DFT results

Formula, System, Functional, Remark, Result
Si dangling bond (backed by three Si) near the interface of SiO2 on Si(001) under 1.5% biaxial tension, "0.9 Å deep in Si, measured from interface 2", HSE06, one site in one model; one charge is only metastable; this method failed its lab check, vertical charge transition level above the Si VBM (charge +1 → 0) 0.01 eV; ionic relaxation energy in charge state 0 after a vertical transition from charge state +1 0.20 eV; vertical charge transition level above the Si VBM (charge 0 → +1) -0.31 eV; ionic relaxation energy in charge state +1 after a vertical transition from charge state 0 0.11 eV; ΔQ (+1/0) 2.0 amu^½ Å
near-interfacial nitrogen vacancy in the Si₂N₂O/Si(001) system, "at a depth of 3.2 Å in amorphous Si₂N₂O from interface 2, 3-fold coordinated by Si", HSE06, one site in one model; one charge is only metastable; this method missed its lab check; includes rebonding, vertical charge transition level above the Si VBM (charge 0 → +1) -0.18 eV; ionic relaxation energy in charge state +1 after a vertical transition from charge state 0 1.47 eV; ΔQ (+1/0) 10.3 amu^½ Å
near-interfacial V_Si center in a Si₃N₄-on-Si(001) stack, "9.3 Å into Si from interface 2, 4-fold Si-coordinated site", HSE06, one site in one model; a nearby site is lower; a lower state of another sort isn't counted; the defect moves or rebonds away from this site; this method missed its lab check; includes rebonding, vertical charge transition level above the Si VBM (charge -1 → -2) 1.25 eV; ionic relaxation energy in charge state -2 after a vertical transition from charge state -1 0.33 eV; vertical charge transition level above the Si VBM (charge -2 → -1) 0.70 eV; ionic relaxation energy in charge state -1 after a vertical transition from charge state -2 0.22 eV; ΔQ (-1/-2) 3.0 amu^½ Å
interstitial H near the interfaces of ZrO₂ over SiO₂ on Si(001), "1.0 Å into the Si from interface 1, the upper (001) face of Si against SiO2, bonded to 2 Si at charge +1, bonded to 1 Zr at charge -1", HSE06, one site in one model; a metastable level; a lower state of another sort isn't counted; this method missed its lab check, vertical charge transition level above the Si VBM (charge 0 → +1) 0.85 eV; ionic relaxation energy in charge state +1 after a vertical transition from charge state 0 0.25 eV; ΔQ (+1/0) 1.6 amu^½ Å
Si dangling bond (backed by three Si) near the interface of HfO2/SiO2 on Si(001) (model 2), "distance from interface 1 0.8 Å, within Si, upper (001) face adjoining SiO₂", HSE06, one site in one model; this method failed its lab check, vertical charge transition level above the Si VBM (charge 0 → -1) 1.16 eV; ionic relaxation energy in charge state -1 after a vertical transition from charge state 0 0.35 eV; vertical charge transition level above the Si VBM (charge -1 → 0) 0.33 eV; ionic relaxation energy in charge state 0 after a vertical transition from charge state -1 0.48 eV; ΔQ (0/-1) 4.9 amu^½ Å